Simulation summary

Within r²SCAN, YScN2 [P4/nmm, No. 129] (SL with (m, n) = (2, 2)) is found to have a calculated density of 5.101 g/cm³, an average nearest-neighbour interatomic distance of 2.256 Å, a unit-cell parameter a of 3.350 Å, a c of 9.393 Å, an average distance from Sc to its 6 nearest neighbors of 2.328 Å and an average distance from Y to its 6 nearest neighbors of 2.396 Å.

Co2TeSeS2 [Pm, No. 6] (SL with (m, n) = (1, 1)) was studied in PBEsol, where its mean atomic volume equals 16.1 A^3/atom.

Within r²SCAN, NiRuAl3 [Cmme, No. 67] (SL with (m, n) = (2, 2)) is found to have a calculated bandgap of 0.00 eV.

Hf2Al3 [Fdd2] was studied in AM05 (remark: doubtful: it includes the strain energy of another functional's geometry), where its heat of formation equals -0.44 eV atom⁻¹.